{"compound": "Mo at a (112̄3)[11̄00] STGB in hcp Ru", "system": "substituting for Ru, 3.63 solute atoms per nm²", "method": "DFT (r2SCAN)", "shortest Mo-Ru distance [Å]": 2.64, "Bader charge of the Mo solute [e]": 0.82, "expansion normal to the boundary, relative to the clean one [Å]": 0.04}